Calculated properties

When LaAlO3(110) (Pm-3m)/CuAlSe2(110) (I-42d) is calculated with r2SCAN+rVV10 with HSE06 band edges, the valence offset (film less substrate) is -3.11 eV and the conduction offset (film less substrate) is -0.55 eV.

When the β-Al0.5Ga1.5O3/β-Al1.5In0.5O3 heterojunction on β-Ga2O3(−201) is calculated with a dielectric-dependent hybrid+SOC (remark: this method failed a lab check: barrier for holes), the hole barrier from the first layer into the second is 0.066 eV.

When a K/Si(110) Schottky contact is calculated with r2SCAN with HSE06 band edges, the electron barrier is 0.69 eV and the hole barrier is 0.43 eV. In the lab, K on Si shows a Schottky barrier for electrons of 0.73 eV ((111) face, 80 K, n-type Si, polycrystalline metal, UHV cleaved, C-V).

We ran r2SCAN+rVV10 on the Ag2BaSnSe4(010) (I222)/CdS(111)A (F-43m) interface and found that its work of separation is 0.71 J/m², its shortest distance across is 2.54 Å and its interface dipole is 0.07 eV.